{"compound": "gaseous SiH3(OPh)", "system": "name: (phenoxy)silane", "method": "ωB97M-V//ωB97X-D3(BJ)", "remark": "the ion is at best metastable", "r_rms (added-electron orbital, anion at its optimized geometry) [Å]": 2.0}
{"compound": "gas-phase reaction TaF4(NEtMe) → TaF4(NHMe) + C2H4", "method": "ωB97M(2)//PBE0-D3(BJ)", "remark": "not checked against measurements", "enthalpy of activation at 298 K (one step) [kJ mol⁻¹]": 291.6}
{"compound": "Ni(Me-amd)2 adsorbed on Ni-terminated δ-Ni2Si(100) (axes b < a < c)", "system": "Me-amd: N,N'-dimethylacetamidinate", "method": "rev-vdW-DF2", "remark": "this method missed its lab check on binding energies", "ΔG of adsorption at 200 °C and a pressure of 10 Pa, harmonic adsorbate model [eV]": -2.60, "ΔG of adsorption at 300 °C and a pressure of 10 Pa, harmonic adsorbate model [eV]": -2.25, "ΔG of adsorption at 400 °C and a pressure of 10 Pa, harmonic adsorbate model [eV]": -1.90}
{"compound": "gaseous SbCl3(py)", "system": "py: pyridine", "method": "PBE0-D3(BJ)", "smallest Sb-Cl interatomic distance, central atom to ligand [Å]": 2.351, "r_max(Sb–Cl), central atom to ligand [Å]": 2.389, "central-atom-to-ligand Sb-N distance [Å]": 2.638, "IAO atomic charge at the Sb centre [e]": 1.07, "Bader charge of the central Sb atom [e]": 1.64}
{"compound": "In-Zn-O in the amorphous phase (In:Zn at. ratio 5:1)", "system": "Zn atom (neighbours O at 1.97, 1.97 and 2.03 Å; H at 1.65 Å; nearest metal In at 2.93 Å; 1.65 Å from the defect) at interstitial H (charge -1; as H on metal; nearest metals Zn at 1.6 Å, In at 1.9 Å, In at 2.9 Å, Zn at 3.1 Å and In at 3.5 Å)", "method": "r2SCAN", "remark": "such values missed their lab check; a learned potential made the glass; usually not the lowest form at this charge", "⁶⁷Zn C_Q [MHz]": 14.8, "η (EFG)": 0.61}
{"compound": "gaseous Mo(NtBu)Cl2⁺", "system": "doublet, cation of: (tert-butylimido)dichloromolybdenum", "method": "ωB97X-D3(BJ)", "Mo–N distance [Å]": 1.652, "central atom–ligand distance d(Mo–Cl) [Å]": 2.195, "Cl–Mo–Cl angle [°]": 120, "∠Cl–Mo–N [°]": 107}
{"compound": "perovskite-type SrTiO3", "system": "(110) film at +2% biaxial strain, space group Cc, pseudocubic axes a ≤ b, single domain at 0 K and fixed strain", "method": "LDA", "remark": "the same calculation in r2SCAN+rVV10 missed its lab check; seems to include a switch that may be irreversible; the cell is polar, so this may be a frozen ferroelectric's response; its symmetry isn't settled; omits the quantum motion that keeps real SrTiO3 non-polar", "cross-plane relative permittivity εr from the D–E chord between ±1 MV/cm": 230, "induced OOP polarization at a bias field of 1 MV/cm [μC/cm²]": 20.28, "energy-storage density W at 1 MV/cm normal to the film [J/cm³]": 4.31}
{"compound": "isolated neutral Mn–Ge atom pair", "system": "lowest electronic state found, relative to the separate atoms", "method": "scalar-relativistic CCSD(T)", "remark": "not checked against measurements", "interaction energy at a separation of 0.25 Å [eV]": 8485.7, "interaction energy at a separation of 0.3 Å [eV]": 5515.4, "interaction energy at a separation of 0.35 Å [eV]": 3798.0, "interaction energy at a separation of 0.4 Å [eV]": 2604.8, "interaction energy at a separation of 0.7 Å [eV]": 417.7, "interaction energy at a separation of 0.8 Å [eV]": 260.2}
{"compound": "Ga3 Re1", "space_group": "P4_2/mnm, no. 136", "system": "r2SCAN structure", "method": "PBEsol + Boltzmann transport with a constant mean free path", "remark": "not checked against measurements", "transverse orbital magnetoresistance Δρ/ρ at Bλ = 100 T nm (averaged over three axes) [%]": 2.4, "transverse orbital magnetoresistance Δρ/ρ at Bλ = 1000 T nm (averaged over three axes) [%]": 60, "relative resistivity change from orbital motion in a longitudinal magnetic field, averaged over three axes at Bℓ = 100 T nm [%]": 1.2, "relative resistivity change from orbital motion in a longitudinal magnetic field, averaged over three axes at Bℓ = 1000 T nm [%]": 20}
{"compound": "Mo(SiH3)F5(g) dissociating to MoF5(g) and SiH3(g)", "method": "r²SCAN-D4//ωB97X-D3(BJ)", "remark": "not checked against measurements", "dissociation energy at 0 K [eV]": 1.04}
{"compound": "hydrogen interstitial (H_i) in amorphous In-Zn oxide with In:Zn = 1:2", "system": "156-atom sample no. 3, Fermi level at the conduction band minimum, against ½H2", "method": "DD-PBE0", "remark": "a learned potential made the glass; not checked against measurements", "minimum formation energy among the sites for charge +1 [eV]": -1.12, "lowest formation energy over sites at charge -1, considering only hydride configurations at -1 [eV]": 0.44}
{"compound": "SiO2/relaxed Si0.5Ge0.5(001)", "system": "Ge dangling bond (backed by two Si and one Ge) (charge -1; 0.3 Å into the Si0.5Ge0.5 from the interface; nearest its centre are Ge at 0.0 Å, Si at 2.4 Å and Si at 2.5 Å) in a stack", "method": "PBEsol on HSE06 geometries", "remark": "atoms' shifts narrowly missed their lab check; one small model of the interface; the alloy is an ordered stand-in", "initial-state Ge 2p binding energy shift due to the defect, for a single atom 0.0 Å from the defect centre [eV]": -1.21, "initial-state Si 2p binding energy shift due to the defect, for a single atom 2.4 Å from the defect centre [eV]": -0.69, "initial-state Si 2p binding energy shift due to the defect, for a single atom 2.5 Å from the defect centre [eV]": -0.58, "initial-state Ge 2p binding energy shift due to the defect, for a single atom 2.5 Å from the defect centre [eV]": -0.54, "initial-state O 1s binding energy shift due to the defect, for a single atom 3.2 Å from the defect centre [eV]": -0.35, "initial-state O 1s binding energy shift due to the defect, for a single atom 3.3 Å from the defect centre [eV]": -0.53}
{"compound": "an extra Rh atom in amorphous Ru50Ti50", "system": "relaxed from the largest voids, mean over sites", "method": "r2SCAN", "remark": "a learned potential made the glass", "Bader charge of Rh at rest [e]": -1.15, "Bader atomic volume of Rh in the relaxed resting position [Å³]": 18.8, "local moment on the Rh atom at its resting site [μ_B]": 0.0, "d_min(Rh–X) at rest, X = any neighbouring atom [Å]": 2.40}
{"compound": "hexagonal gallium(III) nitride", "system": "interstitial fluorine complexed with an oxygen dopant on a nitrogen site, charge +1, spin 1/2, about C1 symmetry, nucleus: Ga with 4 N at 1.94 Å, 1.94 Å from the atom with the most spin", "method": "r²SCAN on HSE06 geometries", "remark": "this charge is never the stable one", "CQ(⁶⁹Ga) [MHz]": 14.8, "Voronoi atomic spin population ρ [electrons]": -0.008}
{"compound": "ZrCp2Cl2 adsorbed on bare Cu(111)", "system": "coverage 1.14 per nm², intact", "method": "r²SCAN+rVV10", "shortest bond from adsorbate Zr to surface Cu [Å]": 3.18, "shortest bond from adsorbate Cl to surface Cu [Å]": 2.43, "largest Δd(Zr-Cl) on adsorption [Å]": 0.223, "largest Δd(Zr-C) on adsorption [Å]": 0.031}
{"compound": "O-site F dopant in amorphous InGaZnO (In/Ga/Zn = 2/2/1)", "system": "charge +1, as a fluoride ion, with F bonded to Ga at 1.94 Å, In at 2.17 Å", "method": "r2SCAN", "remark": "a learned potential made the glass", "highest harmonic wavenumber of the defect with the host atoms frozen [1/cm]": 395, "QTAIM charge of that F atom [e]": -0.79}